First-principles data

Compound	Symmetry	Case	Theory	Result	experiment
TaMo₂	No. 227	-	DFT-r2SCAN	bulk modulus K 246 GPa	-
La₂STeH₂	No. 164	ε = +3% along [11̄00], all other strain components zero	evGW0@r2SCAN	computed smallest direct gap 3.107 eV	-
Au₈Sn₃	No. 12	-	DFT-r2SCAN	computed electronic band gap 0.00 eV	-
Nb₄V₄Ru₄Al₃Ga	No. 215	keeping the Nb₄Mn₄Ru₄Al₃Ga lattice	optB88-vdW	net magnetization 0.68 μB per atom	-
CaMg₃La₂Ni₄	No. 21	-	DFT (LDA)	computed electronic band gap 0.00 eV	-
Mg₂As₂O₇	No. 2	-	DFT-PBEsol	crystallographic density D_x 3.919 g/cm^3; avg. NN distance r_NN 1.754 angstrom; lattice parameter along the a axis 4.822 angstrom; b 5.425 angstrom; cell length c 10.70 angstrom; ⟨d⟩ from the As site to its 4 NNs 1.716 angstrom	Mg2As2O7 (thortveitite type, C2/m): density 3.982 g/cm³ (directly measured density)
Cd₃ZnS₃Te	No. 156	P = 3 GPa	r2SCAN0	computed electronic band gap 1.61 eV	-
La₂TaNbO₈	No. 3	+1.5% shear, axes [100] and [010]	DFT-HSE06	computed electronic band gap 5.15 eV	-